First-principles data

Calculations on the ligand transfer F* + Hacac → acac* + HF, which hands acac to a top Al atom (originally bonded to 3 N and 3 F) on AlN(0001) with F at three quarters of a monolayer relative to the top Al layer (1.33 nm² supercell) with r2SCAN+rVV10 (remark: this method missed its lab check on barriers; a bond has opened before the start, over an unknown barrier; the barrier may be largely the molecule's release from another site; the polar slab has an unscreened field) yield an activation barrier relative to the adsorbed state of 0.53 eV, an ETS relative to the separated reactants of -3.30 eV and a reverse barrier height referenced to the adsorbed products of 0.43 eV.

With rev-vdW-DF2//r2SCAN+rVV10, we obtain for the etch step (*Si)SiF3 + Cl(g) → *Si• + SiClF3(g) (Cl• breaking the last Si-Si back bond; once the site has reacted with 2 F2) on Si(111) whose top-layer Si atoms each carry one F (1.15 nm² supercell) (remark: not checked against measurements; an adsorbed atom starts beneath the surface; its electronic state is in doubt) a desorption energy (E_des) of the gas-phase product of 0.31 eV.